{"compound": "BuOH adsorbed on amorphous HfO2 with 6.7 OH per nm²", "system": "0.84 intact molecules per nm²", "method": "r²SCAN+rVV10", "remark": "not checked against measurements; one small patch, and a learned potential made the glass", "adsorption energy (negative if bound) [eV]": -1.44}
{"compound": "amorphous HfO2 sandwiched between TaN(001) electrodes with 4.8 additional O atoms/nm²", "system": "Ta atom (bonded to 6 N at 2.14 to 2.32 Å and 1 Ta at 2.75 Å; 2.3 Å into the electrode from the electrode's outer plane) in a stack", "method": "r2SCAN", "remark": "one small model of the interface; the stack has a lower, rebuilt form", "topological (Bader) charge of Ta in the ground state [e]": 1.84}